BeZnGe₂N₄ (space group #82) by HSE06 hybrid DFT -> calculated lowest direct band-gap energy E_dir 3.863 eV, hole conductivity effective mass (directional harmonic mean) 0.522 m_0
Rb₂SiH₆ (space group #225) by AM05 -> calculated lowest direct band-gap energy E_dir 2.437 eV
PtN₂ (platinum pernitride) (space group #205), +1.5% uniaxial strain along [001] by sX-LDA -> calculated lowest direct band-gap energy E_dir 1.892 eV
LiBa₂AgAs₂ (space group #187), on the lattice of LiBa2AgP2 by HSE06 hybrid DFT -> calculated lowest direct band-gap energy E_dir 1.168 eV